First-principles data

- Br6InKSr2 (R3), Te_Br (site 1 of 2), 1/18 substitution: DFT-HSE06 calculated maximum gap around the Fermi energy 2.401 eV, calculated electronic gap between occupied and empty levels 1.233 eV, net spin magnetization integrated over the cell 1 μ_B, highest spin moment of any atom 0.286 μ_B
- Ag2MgSnTe4 (I-4), Cu_Ag (site 2 of 2), 1/8 substitution: BEEF-vdW (remark: doubtful) calculated maximum gap around the Fermi energy 0.545 eV
- F5GeSb (P1), Bi_Sb (site 1 of 2), 1/4 substitution: DD-RSH-CAM calculated maximum gap around the Fermi energy 7.199 eV, calculated electronic gap between occupied and empty levels 7.199 eV
- ordered SnS0.75Se1.25 (P3m1), P_Se (site 2 of 5), 1/15 substitution: DSH (remark: doubtful) calculated maximum gap around the Fermi energy 0.780 eV, calculated electronic gap between occupied and empty levels 0.780 eV
- N6Zn (P1), C_N (site 5 of 8), 1/24 substitution: DFT-HSE06 calculated maximum gap around the Fermi energy 2.541 eV, calculated electronic gap between occupied and empty levels 2.183 eV, net spin magnetization integrated over the cell 1 μ_B, highest spin moment of any atom 0.307 μ_B
- silver potassium carbonate (KAgCO3) (Pcca), neutral Vac_C, 24-atom host supercell: r2SCANh calculated maximum gap around the Fermi energy 1.291 eV, calculated electronic gap between occupied and empty levels 1.082 eV, net spin magnetization integrated over the cell 2 μ_B, highest spin moment of any atom 0.978 μ_B
- Al4N8Sc3Y (Cm), P_N (site 5 of 8), P doping level: 3.12%: evGW0@PBEsol (remark: doubtful: the cells may differ in a second way, such as a distortion that only some of them made, so their differences needn't come from the stated change) calculated maximum gap around the Fermi energy 2.091 eV, calculated electronic gap between occupied and empty levels 2.091 eV
- CaNO2Ta (I4/mcm), neutral Ca_Ta, 40-atom host supercell: rVV10 calculated maximum gap around the Fermi energy 1.783 eV, calculated electronic gap between occupied and empty levels 0.000 eV [measured: undoped CaNO2Ta (perovskite, Pnma): optical gap = 2.4 eV (powder, from absorption onset wavelength, diffuse reflectance)]
- Ga2Al2PAs3 (Amm2): DFT-HSE06 calculated maximum gap around the Fermi energy 1.968 eV, calculated electronic gap between occupied and empty levels 1.968 eV
- Cl3FrTl (R-3), Cs_Fr, 1/6 substitution: PBE0-1/3 (remark: doubtful) calculated maximum gap around the Fermi energy 3.487 eV
- lithium hexafluorotitanate (Li2TiF6) (P-31m), neutral Vac_F, 27-atom host supercell: DFT (LDA) calculated maximum gap around the Fermi energy 4.909 eV, calculated electronic gap between occupied and empty levels 0.000 eV
- Al5Ga2GeSb8 (C2), intermediate defect pair: DFT-HSE06 calculated maximum gap around the Fermi energy 0.639 eV, calculated electronic gap between occupied and empty levels 0.000 eV